Computed values

crystal & symmetry & system & method & remark & a_iso(¹⁴N) [MHz] & dipolar hyperfine coupling T of ¹⁴N (A∥ = A_iso + 2T) [MHz] & spin-up minus spin-down electron count in the atom's Voronoi cell [electrons] \\
\hline
wurtzite GaN & P63mc & vacancy of N, charge 0, spin 1/2, about Cs symmetry, nucleus: N with 4 Ga at 1.94 to 1.95 Å, 3.82 Å from the atom with the most spin, mean of 2 alike & PBEsol on HSE06 geometries & - & 22.0 & 1.44 & 0.037 \\
β-N4Si3 & - & gold-on-silicon substitution (Au_Si), charge 0, spin 1/2, about C1 symmetry, nucleus: N with 2 Si at 1.73 to 1.74 Å and 1 Au at 2.05 Å, 3.05 Å from the atom with the most spin & PBEsol on HSE06 geometries & the ground state is unsure & 11.8 & 5.02 & 0.090 \\